DFT results

Formula; Space group; Theory; Result
triclinic C16H13CuIN2P; No. 2; r²SCAN+rVV10; "avg. Bader charge (N) -1.31 e; avg. Bader charge (H) 0.08 e; avg. Bader charge (Cu) 0.53 e; avg. Bader charge (C) 0.00 e; avg. Bader charge (P) 1.77 e; avg. Bader charge (I) -0.60 e"
monoclinic C12H12CoN8; No. 14; r²SCAN+rVV10; "avg. Bader charge (Co) 1.35 e; avg. Bader charge (C) 0.03 e; avg. Bader charge (N) -0.49 e; avg. Bader charge (H) 0.19 e"
monoclinic CaBi2RhO6; No. 14; r2SCAN; "avg. Bader charge (Ca) 1.59 e; avg. Bader charge (Bi) 1.90 e; avg. Bader charge (Rh) 1.58 e; avg. Bader charge (O) -1.16 e"
TlZnInSe3; P21/m; r²SCAN+rVV10; "avg. Bader charge (Tl) 0.61 e; avg. Bader charge (Zn) 0.77 e; avg. Bader charge (In) 1.22 e; avg. Bader charge (Se) -0.87 e"
trigonal Hf4CAs2N; No. 164; r2SCAN; "avg. Bader charge (Hf) 1.81 e; avg. Bader charge (C) -2.24 e; avg. Bader charge (As) -1.51 e; avg. Bader charge (N) -2.00 e"
tetragonal Sb2O2Se; No. 139; r2SCAN; "avg. Bader charge (Sb) 1.75 e; avg. Bader charge (O) -1.28 e; avg. Bader charge (Se) -0.93 e"
Sc2PdAl8; P4/mmm; r2SCAN; "avg. Bader charge (Sc) 1.28 e; avg. Bader charge (Pd) -3.83 e; avg. Bader charge (Al) 0.16 e"
monoclinic CsUO2(SeO3)Cl; No. 14; r2SCAN; "avg. Bader charge (Cs) 0.91 e; avg. Bader charge (U) 3.03 e; avg. Bader charge (Se) 2.08 e; avg. Bader charge (Cl) -0.70 e; avg. Bader charge (O) -1.07 e"
Sr2Cu4AlGe3; P-4m2; r2SCAN; "avg. Bader charge (Sr) 1.36 e; avg. Bader charge (Cu) -0.52 e; avg. Bader charge (Al) 1.10 e; avg. Bader charge (Ge) -0.58 e"
orthorhombic VRh; No. 65; r2SCAN; "avg. Bader charge (V) 1.06 e; avg. Bader charge (Rh) -1.06 e"
SrCa4Mg5; P4/mmm; r2SCAN; "avg. Bader charge (Sr) 1.13 e; avg. Bader charge (Ca) 1.20 e; avg. Bader charge (Mg) -1.19 e"
rhombohedral Cs3CeY3Se8; No. 166; r²SCAN+rVV10; "avg. Bader charge (Cs) 0.79 e; avg. Bader charge (Ce) 1.86 e; avg. Bader charge (Y) 1.97 e; avg. Bader charge (Se) -1.27 e"
monoclinic InPaBr6; No. 12; r²SCAN+rVV10; "avg. Bader charge (In) 0.80 e; avg. Bader charge (Pa) 2.42 e; avg. Bader charge (Br) -0.54 e"
rhombohedral Rb3Y3PuS8; No. 166; r²SCAN+rVV10; "avg. Bader charge (Rb) 0.82 e; avg. Bader charge (Y) 2.04 e; avg. Bader charge (Pu) 1.97 e; avg. Bader charge (S) -1.32 e"
BaPtIn2; Cmcm; r2SCAN; "avg. Bader charge (Ba) 1.24 e; avg. Bader charge (Pt) -1.41 e; avg. Bader charge (In) 0.08 e"
rhombohedral Pd3PtAg3; No. 148; r2SCAN; "avg. Bader charge (Pd) -0.04 e; avg. Bader charge (Pt) -0.33 e; avg. Bader charge (Ag) 0.15 e"
monoclinic K3Ce2HgS6; No. 12; r²SCAN+rVV10; "avg. Bader charge (K) 0.81 e; avg. Bader charge (Ce) 1.96 e; avg. Bader charge (Hg) 0.63 e; avg. Bader charge (S) -1.16 e"
orthorhombic Ba3In3Sn8; No. 71; r2SCAN; "avg. Bader charge (Ba) 1.24 e; avg. Bader charge (In) -0.10 e; avg. Bader charge (Sn) -0.43 e"
rhombohedral Ti3RuTe6; No. 148; r2SCAN; "avg. Bader charge (Ti) 1.43 e; avg. Bader charge (Ru) -0.02 e; avg. Bader charge (Te) -0.71 e"
BaY2Pt9; R-3m; r2SCAN; "avg. Bader charge (Ba) 1.29 e; avg. Bader charge (Y) 1.85 e; avg. Bader charge (Pt) -0.55 e"
CoCr2Se4; Fd-3m; r2SCAN; "avg. Bader charge (Co) 0.83 e; avg. Bader charge (Cr) 1.28 e; avg. Bader charge (Se) -0.85 e"
monoclinic Li(NH3)At; No. 4; r²SCAN+rVV10; "avg. Bader charge (Li) 0.89 e; avg. Bader charge (N) -1.23 e; avg. Bader charge (H) 0.39 e; avg. Bader charge (At) -0.82 e"
triclinic Ta3S5; No. 1; r2SCAN; "avg. Bader charge (Ta) 1.71 e; avg. Bader charge (S) -1.03 e"
triclinic C12H14ClN5O4; No. 2; r²SCAN+rVV10; "avg. Bader charge (C) 0.79 e; avg. Bader charge (H) 0.14 e; avg. Bader charge (O) -1.19 e; avg. Bader charge (N) -1.29 e; avg. Bader charge (Cl) -0.22 e"
CaYRh; I4mm; r²SCAN+rVV10; "avg. Bader charge (Ca) 1.19 e; avg. Bader charge (Y) 0.96 e; avg. Bader charge (Rh) -2.15 e"
monoclinic CsNaInI3; No. 11; r²SCAN+rVV10; "avg. Bader charge (Cs) 0.83 e; avg. Bader charge (Na) 0.86 e; avg. Bader charge (In) 0.58 e; avg. Bader charge (I) -0.76 e"
Sc6Pt5Zn; Immm; r2SCAN; "avg. Bader charge (Sc) 1.65 e; avg. Bader charge (Pt) -1.85 e; avg. Bader charge (Zn) -0.65 e"
tetragonal ZrGa2Al; No. 119; r2SCAN; "avg. Bader charge (Zr) 1.19 e; avg. Bader charge (Ga) -0.79 e; avg. Bader charge (Al) 0.39 e"
trigonal Mn2Ni3Al; No. 164; r2SCAN; "avg. Bader charge (Mn) 0.58 e; avg. Bader charge (Ni) -0.97 e; avg. Bader charge (Al) 1.73 e"
hexagonal La5AgSn3; No. 193; r2SCAN; "avg. Bader charge (La) 1.26 e; avg. Bader charge (Ag) -0.83 e; avg. Bader charge (Sn) -1.82 e"
NaCrP2Se6; C2; r²SCAN+rVV10; "avg. Bader charge (Na) 0.84 e; avg. Bader charge (Cr) 1.23 e; avg. Bader charge (P) 0.38 e; avg. Bader charge (Se) -0.47 e"
Sc8CoZn3; P63mc; r2SCAN; "avg. Bader charge (Sc) 1.29 e; avg. Bader charge (Co) -3.13 e; avg. Bader charge (Zn) -2.39 e"